Computed values

Calculations on AlCpI2 adsorbed on Al/Cu-terminated η2-CuAl(001) (axes b < c < a) with rev-vdW-DF2 (remark: an adsorbate's ring lies on the surface, and has nearly left its metal) yield a Al-I bond length within the adsorbate of 2.69 Å.